Simulation summary

Crystal	Space group	Case	Method	Result
ilmenite cadmium metatitanate	-	-	r2SCAN+rVV10	magnetic moment per atom 0.00 μB/atom
delafossite copper tantalum nitride	R-3m	-	PBE	density 8.99 g/cc; energy above the lowest-energy combination of other phases 164 meV atom⁻¹; cohesive energy 6.08 eV/atom
Ba2PdAl7	P4mm	-	r2SCAN, from the optical spectrum	conduction-electron plasma energy 4.12 eV
LaBiO2Se	I4mm	-	r²SCAN	highest electromechanical coupling k² of a plate in the thickness-longitudinal mode 14.1 %; maximum longitudinal piezoelectric stress coefficient 2.32 C/m2
HCN (formonitrile)	Imm2	-	r2SCAN+D3	magnetic moment per atom 0.00 μB/atom
PdPt2Si6	I4/mmm	-	r²SCAN	density 7.69 g/cc; energy above the lowest-energy combination of other phases 99 meV atom⁻¹; cohesive energy 5.15 eV/atom; D(EF) 0.25 per eV per atom
Rb2ZnTiO4	I-4	-	r²SCAN	E_form -2.37 eV/atom
TlAsS2	Cc	-	r2SCAN with spin-orbit coupling	αR (CBM, r2SCAN) 0.26 eV Å; uniaxial spin fraction at the CB edge (r2SCAN) 97 %; r2SCAN overall share of conduction-band-edge spins along a single axis 94 %; valence-band-edge valley splitting calculated with r²SCAN 0.000 meV
Ca3N2H4	R-3m	temperature: 300, carriers: electrons, doping: 19	phonons at Γ and the response to a field (r2SCAN+rVV10)	relative permittivity εr (static, AMSET input) 15.1; effective energy of the polar optical phonons 67 meV
ErNb4C5	R-3m	-	PBEsol	density 8.56 g/cc; D(EF) 0.32 per eV per atom
MgBeGa2Te5	P1	-	r²SCAN	calculated bandgap energy 1.76 eV
Hf(TeO3)2	P3	-	LDA	calculated bandgap energy 3.43 eV